Calculated properties

crystal & space group & case & functional & remark & result \\
\hline
the reaction CCHCHCHCHO* + O* → CCHCHCHCO* + OH* on Rh(211) & - & - & optB88-vdW//rev-vdW-DF2 & not checked against measurements & reaction energy (each species adsorbed separately) -0.41 eV \\
copper (Cu) & Fm-3m & pair of substitutional Mo and S atoms on the Cu sublattice, 108-site supercell, 3.92 Å apart, on lattice sites 3.57 Å apart, sharing no host neighbours & PBEsol on rescaled r2SCAN geometries & the same calculation in r2SCAN missed its lab check on indium's pairs in Cu and Ag; the interaction reaches far, so further shells and periodic images may matter & binding energy (positive if they attract) -0.146 eV \\
pristine p(2×2)-reconstructed Si(100) with buckled dimers & - & surface Si atom (bonded to 3 Si, and to F of the adsorbate; 0.3 Å below the adsorbate-free surface's top heavy atom) beside reacted BF3 (split into BF2 (on Si) and F (on Si)), θ = 0.85 nm⁻² & r2SCAN+rVV10 & other products may be lower & shortest bond length Si-Si 2.36 Å; longest bond length Si-Si 2.40 Å; bond length Si-F (to the adsorbate) 1.61 Å \\
baddeleyite-type hafnia & - & interstitial Rh atom (Rh$_{i}$), total magnetic moment 0 μB for q = +3 and 1 μB for q = +2 & HISS & a lower electronic state was found; an unsure charge correction; the host also self-traps holes; such values missed their lab check & vertical photoionization energy (hole release from charge +3) 4.17 eV \\
zinc-blende InP & F-43m & Ir on In's site, net spin 0 μB at charge +2 and 1 μB at charge +1 & HISS + one-dimensional multiphonon theory with HSE06 coupling & such values missed their lab check badly, and real capture can be far faster & direct multiphonon capture cross-section at 300 K (hole capture at charge +1) 1.1e-15 cm² \\
gas-phase abstraction Pt(MeCp)(CH3)3 + NH2 → Pt(cyclo[C(CH2)CHCHCHCH])(CH3)3 + NH3 & - & - & ωB97X-D3(BJ) & - & activation entropy at 298 K and 1 bar (from separated reactants, doublet path) -140.1 J/(mol K); zero-point contribution to the activation enthalpy (from separated reactants, doublet path) -2.7 kJ/mol \\
rock-salt magnesium oxide & - & interstitial Fe atom (Fe$_{i}$), defect charge +1, spin magnetic moment 3 μ$_{B}$ & HSE06 hybrid DFT & rough, as an atom is too loosely held to be harmonic & on-site force constant of Fe (softest direction) 13.0 eV/Å²; on-site force constant of Fe (intermediate direction) 21.7 eV/Å²; on-site force constant of Fe (stiffest direction) 31.0 eV/Å² \\
cyclo[C(CH$_{2}$CH$_{2}$)CHCHCHCH]_ad + O_ad → cyclo[C(CHCH$_{2}$)CHCHCHCH]_ad + OH_ad on the (110) surface of Mo & - & - & harmonic transition-state theory on rev-vdW-DF2 & this method missed its lab check on barriers & log10 of the forward rate constant in s⁻¹ (200 °C, per site at unit coverages) 2.9; log10 of the forward rate constant in s⁻¹ (300 °C, per site at unit coverages) 4.8; log10 of the forward rate constant in s⁻¹ (400 °C, per site at unit coverages) 6.1; log10 of the backward rate constant in s⁻¹ (300 °C, per site at unit coverages) 6.5 \\
the gas-phase dissociative ionization e⁻ + SiMe2(SiH3) → SiMe(SiH3) + CH3⁺ + 2 e⁻ & - & - & ωB97M-V//ωB97X-D3(BJ) & not checked against measurements & thermochemical threshold energy at 0 K 12.48 eV \\
initially bare bixbyite In2O3(111), after adsorbing 6.8 HF per nm² & - & removal of one surface atom as InF3(g), 1.78 nm² cell & r2SCAN+rVV10 & not checked against measurements; a rebuilt layer, which a real surface needn't reach; an upper bound & removal energy (at the easiest site found, with any ligands taken from the surface) 5.33 eV \\
beta-Ga2O3 & C2/m & Cr on Ga's site, on the Ga site with 6 O neighbours at a mean 2.00 Å, net spin 2 μB at charge +1 and 3 μB at charge 0 & DD-r2SCAN & the host also self-traps holes; such barriers missed their lab check, and real ones can be far lower & classical capture barrier from the configuration-coordinate curves (hole capture at charge 0) 0.07 eV; Marcus capture barrier (hole capture at charge 0) 0.05 eV \\
pair of neutral Al and Pd atoms in vacuum & - & lowest electronic state found, classical scattering, repulsive part of the potential, vs. center-of-mass energy & scalar-relativistic Hartree-Fock & not checked against measurements & momentum-transfer cross section (at 100 eV) 3.62 Å²; momentum-transfer cross section (at 300 eV) 2.22 Å²; momentum-transfer cross section (at 1000 eV) 1.10 Å²; momentum-transfer cross section (at 3000 eV) 0.529 Å² \\
180° domain wall on the (10-10) plane in wurtzite Al$_{0.833}$Mg$_{0.083}$Ti$_{0.083}$N & - & IDB* zigzag wall, one random alloy configuration, 216-site supercell & LDA on r2SCAN+rVV10 geometries & not checked against measurements & wall energy 231 mJ/m² \\
OH-terminated SiO$_{2}$(101) (α-cristobalite, single silanols, 4.9 OH nm⁻²) & - & etch step (*O)3Si(CH3) + HF(g) + H2O(g) → (*O)2SiF(CH3) + *OH + H2O(g) (HF breaking the Si-O back bond, with H2O as the proton's relay), 1.63 nm² slab model & RPBE//r2SCAN+rVV10 & r2SCAN+rVV10 missed its lab check on barriers & activation barrier (from the adsorbed state) 1.95 eV; transition-state energy (relative to the separated reactants) 1.19 eV; reverse barrier (from an intermediate) 0.06 eV \\
gaseous La(iPrCp)3 & - & name: tris(isopropylcyclopentadienyl)lanthanum & ωB97X-D3(BJ) & - & shortest La-C distance (center to ligand) 2.785 Å; longest La-C distance (center to ligand) 2.850 Å; smallest iPrCp-La-iPrCp angle 119 degrees; largest iPrCp-La-iPrCp angle 120 degrees \\
monoclinic P21/c Hf$_{0.5}$Zr$_{0.5}$O$_{2}$ co-doped with Al (3.12%) and Ta (3.12%) on the cation sublattice & - & no applied stress, one SQS realization with cell contents Hf$_{15}$Zr$_{15}$AlTaO$_{64}$ & GGA-PBEsol & not checked against measurements & mean optical permittivity 5.12 \\
splitting of surface-bound CH$_{3}$CH$_{2}$OH into surface-bound CH$_{3}$CH$_{2}$O and one H adatom on Ru(0001) with C6H5C2H5 preadsorbed at an areal density of 1.3 nm⁻² & - & 1.59 nm² cell, PhEt: ethylbenzene & rev-vdW-DF2 & this method missed its lab check on clean surfaces' barriers; any barrier to entering the layer is left out & energy of the transition state relative to the gas-phase reactant -0.02 eV \\
Σ11 (441)/(-2-25)[1-10] asymmetric tilt grain boundary in fcc Ag & - & - & r2SCAN + Landauer transport & this method missed its lab check; a lower structure may exist; may depend on the cell's size & specific resistance 0.164 fΩ m²; mean electron reflection probability (incident from the (441) grain) 14.1 %; mean electron reflection probability (incident from the (-2-25) grain) 11.2 %; Landauer conductance per area 0.7729 ×10¹⁵ S/m² \\
gaseous GeH3(SiMe3) & - & name: (trimethylsilyl)germane & B2GP-PLYP-D3(BJ)//ωB97X-D3(BJ) & - & vertical ionization energy 9.42 eV \\
reaction Ru(Me-amd)2(CO)2(g) + 1/2 Si2H6(g) → RuSi(s) + 2 CH3NCCH2(g) + 2 HCN(g) + 2 CO(g) + 9/2 H2(g) & - & Me-amd: N,N'-dimethylacetamidinate & ωB97M(2) with measured sublimation enthalpies and rev-vdW-DF2's formation energy of the solid & the same calculation in ωB97M-V missed its lab check & reaction enthalpy at 298 K 6.05 eV \\
gas-phase unimolecular decomposition of the HfOCl$_{2}$ cation to HfCl$_{2}$ + O⁺ & - & - & ωB97M-V//ωB97X-D3(BJ) & not checked against measurements & dissociation energy at 0 K 10.58 eV \\
one Sn atom filling a single Ni vacancy 1.7 Å beneath the Ni/Si-terminated (111) facet of NiSi & - & tin atom shifts off its nominal site on relaxing, crystal axes b < a < c & rev-vdW-DF2 & metastable, as the impurity lies over 1 eV lower away from the site & height of Sn above the clean surface's top atoms -0.80 Å; displacement of Sn from the lattice site 0.93 Å; distance from Sn to the nearest Si 2.61 Å; distance from Sn to the nearest Ni 2.63 Å; Bader charge of Sn 0.30 e; largest displacement of a host atom 1.08 Å \\
Mo$_{2}$TaB$_{2}$ & P4/mbm & after r2SCAN structural relaxation & GGA-PBEsol & - & mean Fermi velocity 5.08 ×10⁵ m/s \\
bare TiN(100) vs. a-SiO$_{2}$, σ(OH) = 4.1 nm⁻² & - & initial uptake of MoOCl4 after the inhibitor butylphosphonic acid (100 Pa; a layer with a one-molecule gap in each cell wherever it stays), precursor gas at 10 Pa & transition-state theory on rev-vdW-DF2//r2SCAN+rVV10 (no better than guessing on published processes) & this method missed its lab check on sticking probabilities; first steps on ideal surfaces, not a film's selectivity; one patch of a glass that a learned potential made; the limits are for a further step that takes 1 s or no time; the slab has a lower form; this approach missed its lab check on selectivity; uptake on SiO2 is rough; uptake on TiN(100) may be too low & lower limit of log10 of the uptake rate on TiN(100) over that on SiO2 (250 °C) 3.7; lower limit of log10 of the uptake rate on TiN(100) over that on SiO2 (400 °C) -1.0; lower limit of log10 of the uptake rate on TiN(100) over that on SiO2 (550 °C) -2.7; upper limit of log10 of the uptake rate on TiN(100) over that on SiO2 (250 °C) 8.3; upper limit of log10 of the uptake rate on TiN(100) over that on SiO2 (400 °C) 4.8; upper limit of log10 of the uptake rate on TiN(100) over that on SiO2 (550 °C) 3.1 \\